First-principles data

clean (110) facet of Mo, reaction WCl5 → WCl* + Cl* + Cl* + Cl* + Cl*, surface cell area 1.12 nm²
functional: optB88-vdW//r²SCAN+rVV10
remark: not checked against measurements
reaction energy to the adsorbed products, relative to the separated reactants: -7.73 eV

amorphous WO3 with 4.1 OH per nm² (a model of tungsten's native oxide), reaction O-H* + Mo(NMe2)4 → O-Mo(NMe2)3* + HNMe2 (Mo(NMe2)4 = tetrakis(dimethylamido)molybdenum), 1.46 nm² cell
functional: rev-vdW-DF2//r²SCAN+rVV10
remark: not checked against measurements; one patch of a glass that a learned potential made
reaction energy to the adsorbed products, relative to the separated reactants: -2.32 eV
overall energy change of reaction from isolated reactants to isolated products: -1.42 eV
reaction energy from the separated reactants to the separated products, with the surface annealed: -1.49 eV
desorption energy of the gaseous by-product: 0.90 eV

hydroxylated monoclinic HfO2(-111) slab with a terminal OH density of 2.3 nm⁻² and a bridging OH density of 2.3 nm⁻², reaction MoO2Cl2 → MoO2Cl* + Cl* at a full inhibitor layer of (dimethylamino)trimethylsilane (bound by SiMe3(NMe2) + H* → SiC3H9* + C2H7N; 3.1 per nm²), surface cell area 1.31 nm²
functional: rev-vdW-DF2//r²SCAN+rVV10
remark: not checked against measurements; in the adsorbed product the ligand only bridges to the surface
reaction energy to the adsorbed products, relative to the separated reactants: -0.20 eV

Co(0001), with a full layer of H in fcc hollows, reaction MoO2Cl2 → MoOCl2* + O*, 0.84 nm² cell
functional: RPBE//r²SCAN+rVV10
remark: not checked against measurements
reaction energy to the adsorbed products, relative to the separated reactants: 3.47 eV